Computed values

CuHgSBr (Pbam) | DFT-r2SCAN | conduction-band effective mass along b 0.22 mₑ | electron m* (∥ a) 0.23 mₑ | electron effective mass along c 0.39 mₑ
ScInSnCl6 (P312) | r²SCAN+rVV10 | electron effective mass in the ab plane 11 mₑ | electron effective mass along c 3.2 mₑ
C10H8BiCl3N2 (P-1) | r²SCAN+rVV10 | electron effective mass along an axis tilted 13 degrees from [110] 1.7 mₑ | electron effective mass along an axis tilted 13 degrees from [1−1−1] 3.2 mₑ | electron effective mass along an axis tilted 8 degrees from [01−1] 5.5 mₑ
atacamite-type Cd2(OH)3Cl | DFT-r2SCAN | electron effective mass along c 0.38 mₑ | electron m* (∥ a) 0.39 mₑ | conduction-band effective mass along b 0.39 mₑ